First-principles data

Within HSE06, wurtzite-structure Al0.75Sc0.25N containing 8.33 at.% zinc and 8.33 at.% titanium relative to total cations (relaxed lattice parameters and positions (zero stress), one Al28Sc12Ti4Zn4N48 SQS, no configurational averaging) (remark: the same calculation in r2SCAN+rVV10 missed its lab check) is found to have a squared thickness-mode coupling factor k_t² of 17.6 %.
Within HSE06, interstitial Pt in α-quartz SiO2 (P3221) (net spin 0 μB at charge +2 and 1 μB at charge +1) is found to have a generalized coordinate change ΔQ, charge states +2/+1 of 6.71 amu^½ Å and a largest single-atom relaxation between charge states +2 and +1 of 0.49 angstrom.
Within rev-vdW-DF2, CH2CH(C)O adsorbed on Mo(111) is found to have a shortest C–Mo bond length between adsorbate and surface of 2.14 angstrom, a shortest O–Mo bond length between adsorbate and surface of 2.10 angstrom, a maximum C–C bond distance in the adsorbate of 1.54 angstrom, a length of the longest C-H bond within the adsorbed species of 1.12 angstrom and a C–O bond distance in the adsorbate of 1.49 angstrom.
Li at an interstitial site in cubic boron phosphide (q = +1, n_def = 1 × 10²⁰ cm⁻³, no scattering by free carriers) was studied in HSE06 (partly with r2SCAN force constants) + T-matrix and Boltzmann transport (remark: the same calculation in r2SCAN missed its lab check on dopants that give free carriers), where its κL (300 K, massless defect, IFC perturbation only) equals 417 W/(m K).
CHCHCHCHCO* + O* → CCHCHCHCO* + OH* on Rh(111) was studied in harmonic transition-state theory on RPBE//rev-vdW-DF2, where its log10(kf/s⁻¹) at 200 °C, per site at unit coverages equals -1.4, its log10(kf/s⁻¹) at 300 °C, per site at unit coverages equals 1.2, its log10(kf/s⁻¹) at 400 °C, per site at unit coverages equals 3.0 and its common logarithm of the rate constant of the back reaction in s⁻¹ per site, at 300 °C and unit coverages equals 3.8.
SiCl2CH2CHCH2* → CH2CHCH2* + SiCl2* on Ni-terminated δ-Ni2Si(100) (b < a < c) was studied in RPBE//rev-vdW-DF2, where its ETS − EIS, with the adsorbed reactant as initial state equals 1.02 eV.
Zn diffusion via vacancies in hafnium nitride (Fm-3m, No. 225) (substitutional on the Hf site, paired with a Hf vacancy, chemical potentials limited by the elemental phases or spontaneous vacancy formation, competing compounds neglected) was studied in RPBE on r2SCAN geometries (remark: the same calculation in r2SCAN missed its lab check; diffusion in real samples may be far faster), where its Ea for diffusion, equilibrium cv, Hf-rich equals 4.18 eV and its Ea for diffusion, equilibrium cv, N-rich equals 3.42 eV.
Within rev-vdW-DF2, adsorbed CO2 on Si-terminated tetragonal WSi2(112) is found to have a change in zero-point energy upon adsorption of 0.01 eV, a total net Bader charge summed over the adsorbate atoms of -1.48 e, a work-function difference between the surface with and without the adsorbate, one adsorbate per 1.24 nm² of 0.23 eV and an upper end of the adsorbate's harmonic vibrational spectrum of 1289 1/cm.